DFT results

compound; space group; case; theory; remark; e²qQ/h of ²⁷Al [MHz]; Voronoi spin population of the atom [electrons]
wurtzite AlN; -; nickel dopant on an aluminum site, charge -2, spin 1/2, about Cs symmetry, nucleus: Al with 4 N at 1.82 to 1.93 Å, 3.05 Å from the atom with the most spin; DD-PBE0 on HSE06 geometries; -; -7.60; 0.001
alpha-Al2O3; R-3c, #167; pair made of a zinc dopant on an aluminum site and a carbon dopant on an oxygen site, charge 0, spin 1/2, about C1 symmetry, nucleus: Al with 5 O at 1.85 to 1.99 Å and 1 C at 2.04 Å, 2.04 Å from the atom with the most spin; r2SCAN on HSE06 geometries; this charge is never the stable one; -5.29; 0.029